When the tetragonal Ta4Mo5(110) surface in I4/mmm, No. 139 (slab thickness = 20.3 Å) is calculated with r2SCAN+SOC, the surface energy is 2.84 J/m2.
When the tetragonal Ti3GaN(100) surface in P4/mbm, No. 127 (slab thickness = 14.1 Å) is calculated with PET-OMAD-S (machine-learned potential), the surface energy is 2.02 J/m2.
When the rhombohedral Pb4SSe2Te(11-20) surface in R3m, No. 160 (slab thickness = 6.5 Å) is calculated with HSE06 hybrid DFT, the surface energy is 0.41 J/m2.
When the CaBe2Ge2-type TbIr2Si2(100) surface (slab thickness = 6.1 Å) is calculated with MACE-MPA-0 (machine-learned potential), the surface energy is 1.60 J/m2.
We ran DFT-LDA on the (100) surface of Au2Ag3Zn6 in C2/m (12.5 Å film) (remark: doubtful: it includes the strain energy of another functional's geometry) and found that its surface energy is 0.96 J/m2.
When the β-SrHN(010) surface (slab thickness = 5.8 Å) is calculated with HSE12 (remark: doubtful: it includes the strain energy of another functional's geometry), the surface energy is 0.90 J/m2.
We ran EAM (force field) on the monoclinic Ag4Cu3(001) surface in C2/m, No. 12 (slab thickness = 15.1 Å) and found that its surface energy is 1.00 J/m2.
When the rhombohedral HgZn3S3Se(11-20) surface in R3m, No. 160 (slab thickness = 9.8 Å) is calculated with rev-vdW-DF2 (remark: doubtful: it includes the strain energy of another functional's geometry), the surface energy is 0.44 J/m2.
We ran r2SCAN meta-GGA on the orthorhombic Nb2Co3Ag(010) surface in Ama2, No. 40 (slab thickness = 12.4 Å) and found that its surface energy is 2.18 J/m2.
When the tetragonal TiCu4(100) surface in I4/m, No. 87 (slab thickness = 11.6 Å) is calculated with OFR2 (remark: doubtful: it includes the strain energy of another functional's geometry), the surface energy is 2.24 J/m2.
We ran rMS-RPBEl on the cubic MgZrPtPd(110) surface in F-43m, No. 216 (slab thickness = 11.4 Å) (remark: doubtful: it includes the strain energy of another functional's geometry) and found that its surface energy is 1.37 J/m2.
We ran r2SCAN meta-GGA on the orthorhombic Cd2ZnSe3(110) surface in Cmc21, No. 36 (slab thickness = 4.1 Å) and found that its surface energy is 0.29 J/m2.
We ran HSE06 hybrid DFT on the tetragonal Pt5Au(110) surface in P4/mmm, No. 123 (slab thickness = 7.9 Å) (remark: doubtful: it includes the strain energy of another functional's geometry) and found that its surface energy is 1.81 J/m2.
When the orthorhombic IrAsTe(100) surface in Pmn21, No. 31 (slab thickness = 17.7 Å) is calculated with DFT-LDA (remark: doubtful: it includes the strain energy of another functional's geometry), the surface energy is 1.57 J/m2.
We ran PET-OMat-S (machine-learned potential) on the (100) surface of Mg8In3 in C2/m (9.6 Å film) and found that its surface energy is 0.63 J/m2.
We ran r2SCAN meta-GGA on the rhombohedral CsPtF6(11-20) surface in R-3m, No. 166 (slab thickness = 12.0 Å) and found that its surface energy is 0.10 J/m2.
We ran MACE-MPA-0 (machine-learned potential) on the (11-20) surface of Be2Zn3Se5 in R3m (7.7 Å film) and found that its surface energy is 0.27 J/m2.
When the tetragonal Ti4AuIn3(110) surface in P4/mmm, No. 123 (slab thickness = 4.2 Å) is calculated with DFT (PBEsol), the surface energy is 1.50 J/m2.
When the tetragonal Cs4RuO4(001) surface in I4/m, No. 87 (slab thickness = 11.8 Å) is calculated with BEEF-vdW (remark: not the ground state; doubtful: it includes the strain energy of another functional's geometry), the surface energy is 0.23 J/m2.
We ran PET-OMat-S (machine-learned potential) on the hexagonal YPtNi(10-10) surface in P-62m, No. 189 (slab thickness = 5.9 Å) and found that its surface energy is 1.47 J/m2.
When the tetragonal Ru4FeIr4(100) surface in I4/mmm, No. 139 (slab thickness = 8.0 Å) is calculated with HSE06 hybrid DFT (remark: doubtful: it includes the strain energy of another functional's geometry), the surface energy is 3.07 J/m2.
We ran r2SCAN meta-GGA on the (010) surface of Hf4Zr2CN5 in C2/m (14.5 Å film) and found that its surface energy is 2.96 J/m2.
When the orthorhombic HfRhSi(010) surface in Pnma, No. 62 (slab thickness = 7.8 Å) is calculated with HSE06 hybrid DFT (remark: doubtful: it includes the strain energy of another functional's geometry), the surface energy is 2.65 J/m2.
We ran PET-OMat-S (machine-learned potential) on the tetragonal SrPd2Au4(100) surface in I4/mmm, No. 139 (slab thickness = 7.0 Å) and found that its surface energy is 0.83 J/m2.